bare Rh(111), ordered monolayer of the phosphonic acid C8H19O3P (R-PO(OH)2 → RPO3* + H2, R = octyl) by r2SCAN+rVV10 on rev-vdW-DF2 geometries (remark: this kind of calculation missed its lab check) → coverage Γ of lowest E per molecule (tested at 3.22, 4.02 and 4.6) 4.02 molecules/nm²
bare Pt(111), ordered monolayer of the thiol C12H23F3S (R-SH → RS* + ½ H2, R = 12,12,12-trifluorododecyl) by rev-vdW-DF2 (remark: this kind of calculation missed its lab check) → coverage Γ of lowest E per molecule (tested at 3.75, 4.28 and 5) 3.75 molecules/nm²
clean copper (100) surface, ordered monolayer of the carboxylic acid C13H23F3O2 (R-COOH → RCOO* + ½ H2, R = 12,12,12-trifluorododecyl) by r2SCAN+rVV10 on rev-vdW-DF2 geometries (remark: this kind of calculation missed its lab check) → coverage Γ of lowest E per molecule (tested at 3.16, 3.94 and 4.51) 3.94 molecules/nm²
bare tetragonal SrTiO3(001), SrO-ended, ordered monolayer of the alcohol C10H5F17O (R-OH → RO* + H*, R = 1H,1H,2H,2H-perfluorodecyl, H* on a surface anion) by r2SCAN+rVV10 on rev-vdW-DF2 geometries (remark: this kind of calculation missed its lab check) → coverage Γ of lowest E per molecule (tested at 1.65, 2.2 and 3.3) 1.65 molecules/nm²